DFT results

We ran GGA-PBE on Ni₂CoFe (Pmmm, #47) and found that its net magnetization is 1.37 μB per atom.